DFT results

1. TiVO4, 2D sheet, in-plane uniaxial ε = +1.5%, ⊥ shortest lattice translation: PBEsol D(E) averaged from about 0.2 eV below to about 0.2 eV above EF 0.525 states/eV per atom, spin polarization near the Fermi level 99.77 %, largest atomic spin magnetic moment 0.942 μB, energy difference ΔE with respect to the unstrained lattice 2.213 meV atom⁻¹, uniaxial stress as force per unit width (positive for tension) 2.082 N/m
2. PdSi in P2_13, using the NiSi cell parameters: PBEsol D(E) averaged from about 0.2 eV below to about 0.2 eV above EF 0.308 states/eV per atom
3. SbAgSn2Al2 in P-6m2: SCAN (remark: doubtful: the k-mesh, or the interpolation on it, may be too coarse) D(E) averaged from about 0.2 eV below to about 0.2 eV above EF 0.371 states/eV per atom
4. kesterite-type Cu2NiSnSe4, +0.5% isotropic strain within the (110) plane: PBEsol D(E) averaged from about 0.2 eV below to about 0.2 eV above EF 0.713 states/eV per atom, energy difference ΔE with respect to the unstrained lattice 0.283 meV atom⁻¹, ⟨σ∥⟩ (tension positive) 0.419 GPa
5. Zr2V3W4Mo in Cmm2, +2% uniaxial strain along [010]: LAK D(E) averaged from about 0.2 eV below to about 0.2 eV above EF 0.886 states/eV per atom
6. FeSe in Pnma: rev-vdW-DF2 D(E) averaged from about 0.2 eV below to about 0.2 eV above EF 0.829 states/eV per atom, ΔE (vs. P63/mmc phase) -2.27 meV atom⁻¹
7. Si4GeSn3 in Cm, +2.4% equibiaxial strain in (001), other strain components zero: r2SCAN D(E) averaged from about 0.2 eV below to about 0.2 eV above EF 0.017 states/eV per atom, energy difference ΔE with respect to the unstrained lattice 13.55 meV atom⁻¹, ⟨σ∥⟩ (tension positive) 3.338 GPa
8. SbVSe4 in P-6m2, +1% isotropic strain within the (0001) plane: PBE+D3(BJ) D(E) averaged from about 0.2 eV below to about 0.2 eV above EF 0.449 states/eV per atom, spin polarization near the Fermi level -17.70 %, largest atomic spin magnetic moment 0.985 μB, energy difference ΔE with respect to the unstrained lattice 1.817 meV atom⁻¹, ⟨σ∥⟩ (tension positive) 1.135 GPa